Simulation summary

Compound  Symmetry  Functional  Calculated bandgap energy [eV]  measured
Rb<sub>2</sub>PbSe<sub>2</sub> (rubidium lead selenide)  P2<sub>1</sub>/c, no. 14  r2SCAN+rVV10  1.73  -
NaYPd<sub>6</sub>O<sub>8</sub> (sodium yttrium palladium oxide)  Pm-3, no. 200  HSE06 hybrid DFT  0.46  -
AuSiP  R3m, no. 160  r2SCAN meta-GGA  1.08  -
La<sub>2</sub>SnSe<sub>5</sub> (lanthanum tin selenide)  Pbam, no. 55  HSEsol  0.00  La2SnSe5 (phase not stated): optical gap 1.65 eV
Mn<sub>2</sub>Nb Laves phase  -  r2SCAN meta-GGA  0.00  -
wurtzite BP  P63mc  HSE06 hybrid DFT  1.70  BP (phase not stated): band gap 2.1 eV (indirect, approximate)
CuCdGaS<sub>3</sub> (copper cadmium gallium sulfide)  Cm, no. 8  HSE06 hybrid DFT  1.42  -
Ti<sub>2</sub>CoNi intermetallic  P4/mmm, no. 123  r2SCAN meta-GGA  0.00  -
Sr2Pb2CuFeO6  Pnc2  HSE06 hybrid DFT  2.45  -
sulvanite Cu3NbS4  P-43m  HSE06 hybrid DFT  2.63  -
Al11O15N  Cm  HSE06 hybrid DFT  5.55  -
delta-TaN  Fm-3m  r2SCAN meta-GGA  0.00  band gap 0 eV (NaCl type, a metal, no gap)
NaBaAs (sodium barium arsenide)  P-62m, no. 189  HSE06 hybrid DFT  1.36  -
beta-boric oxide  -  GW (G0W0 from HSE06)  12.49  B2O3 (amorphous): optical gap 7.2 eV (UV absorption edge)
AlIn<sub>2</sub>AsS<sub>3</sub>  Cm, no. 8  HSE06 hybrid DFT  1.37  -
RbBaMnO<sub>4</sub> (rubidium barium manganese oxide)  Pnma, no. 62  r2SCAN+U  2.09  -